## amorphous Na₂Si₂O₅ network, reaction Na-O + H2O → Na-OH + H-O of one molecule with one Na-O bond, at one 2.2 Å bond picked as typical, with the attacked Na bonded to 6 O, and the leaving O to 1 Si and 3 Na at angles of 93°, 103° and 124° to the bond, in the product
r2SCAN+rVV10 results
remark: a learned potential made the glass; other bonds change too; the attacked bond doesn't fully break
d(Na–O) between the attacked and leaving atoms: 2.27 Å
Na(attacked)–O(molecule) distance: 2.33 Å
d(O_molecule–H_transferred): 3.43 Å
distance between the leaving O and the transferred H: 0.98 Å